AgInSe2O8(1 1 2) slab (C2/m) by r²SCAN -> surface energy 0.38 J/m2
NbBrCl4(1 0 1) slab (P-1) by r²SCAN+rVV10 -> surface energy 0.14 J/m2
BeGd2CaO5(0 1 1) slab (Pna2_1) by r²SCAN (remark: may be polar) -> surface energy 1.40 J/m2
froodite (Bi2Pd), (4 0 -1) face by r²SCAN -> surface energy 0.36 J/m2
OsMo11Si24(1 0 1) slab (P1) by r²SCAN -> surface energy 1.77 J/m2
Ti12Pb7BaO32(1 1 -2) slab (Cm) by r²SCAN+rVV10 -> surface energy 0.66 J/m2
InCdAsTe(01-12) slab (R3m) by r²SCAN -> surface energy 0.53 J/m2
Ga11Ca3(1 2 3) slab (Immm) by r²SCAN -> surface energy 0.54 J/m2